Computed values

PET-OMat-S (machine-learned potential) run on CoCrO3 [R3c, rhombohedral] (remark: not the ground state) finished: wavenumber of the lowest-lying optical phonon at the Brillouin zone centre (negative if imaginary) = 238.8 cm⁻¹
MACE-MPA-0 (machine-learned potential) run on AgCl6Cs2Sc [Fm-3m, cubic] finished: wavenumber of the lowest-lying optical phonon at the Brillouin zone centre (negative if imaginary) = 41.13 cm⁻¹
GFN1-xTB (tight binding) run on SiGe [P3m1] finished: wavenumber of the lowest-lying optical phonon at the Brillouin zone centre (negative if imaginary) = 55.69 cm⁻¹
SevenNet-0 (machine-learned potential) run on cubic BaZrO3 [Pm-3m], at 9 GPa finished: wavenumber of the lowest-lying optical phonon at the Brillouin zone centre (negative if imaginary) = 107.1 cm⁻¹
PET-MAD-S 1.6 (machine-learned potential) run on Se2Ti, 2D sheet, +3% in-plane biaxial strain finished: wavenumber of the lowest-lying optical phonon at the Brillouin zone centre (negative if imaginary) = 22.72 cm⁻¹
GGA-PBE run on O7Sr2Ta2 [Fd-3m, cubic] finished: wavenumber of the lowest-lying optical phonon at the Brillouin zone centre (negative if imaginary) = 48.57 cm⁻¹, ε∞ (isotropic average) = 4.954, long-wavelength refractive index n∞ averaged over polarisation directions = 2.226, birefringence (ne − no) = 0.000
SevenNet-0 (machine-learned potential) run on Au2PdPt [P2/m, monoclinic] finished: wavenumber of the lowest-lying optical phonon at the Brillouin zone centre (negative if imaginary) = 40.48 cm⁻¹
GGA-PBEsol run on MgPb3 [Pm-3m, cubic] finished: wavenumber of the lowest-lying optical phonon at the Brillouin zone centre (negative if imaginary) = 40.47 cm⁻¹
GGA-PBEsol run on AlLuO3 [R3c, rhombohedral], +1.6% equibiaxial strain in (0001) finished: wavenumber of the lowest-lying optical phonon at the Brillouin zone centre (negative if imaginary) = 94.76 cm⁻¹, ε∞ (isotropic average) = 4.216, long-wavelength refractive index n∞ averaged over polarisation directions = 2.053, birefringence (ne − no) = -0.049; vs experiment: unstrained AlLuO3 (Pnma): refractive index = 1.94 (298 K, Ce-activated)
PBE+D3(BJ) run on trigonal Se [P3221], -2% biaxial strain in the (11-20) plane finished: wavenumber of the lowest-lying optical phonon at the Brillouin zone centre (negative if imaginary) = 129.4 cm⁻¹
GGA-PBE run on AuGa2Pd [Fm-3m, cubic] finished: wavenumber of the lowest-lying optical phonon at the Brillouin zone centre (negative if imaginary) = 79.27 cm⁻¹
GGA-PBE run on O4TiZr [I-4m2, tetragonal], +2% equibiaxial strain in (001) finished: wavenumber of the lowest-lying optical phonon at the Brillouin zone centre (negative if imaginary) = -237.3 cm⁻¹, ε∞ (isotropic average) = 5.606